Calculated properties

## HfWMo2SeTe7 (Pm)
DFT (r2SCAN) results
remark: doubtful: it includes the strain energy of another functional's geometry
energy relative to the composition-weighted average of W2Mo2SeTe7 and Hf2Mo2SeTe7 in their Pm forms: 13.00 meV per atom